Computed values

low-density a-InGaZnO<sub>4</sub> (ρ = 5.24 g/cm³), O atom (bonded to 2 In, 1 Ga and 1 Zn; 2.90 Å from the defect) at an O vacancy holding two H (charge 0; as two H on metals; the missing O was bonded to 2 Ga and 2 Zn; nearest metals Ga at 1.8 Å, Zn at 2.1 Å, Ga at 2.7 Å, Zn at 2.7 Å and Zn at 3.6 Å)
functional: HSE06 on r2SCAN geometries
remark: such values missed their lab check; a learned potential made the glass; includes a lasting rearrangement of the glass
quadrupole coupling C_Q of ¹⁷O: -2.51 MHz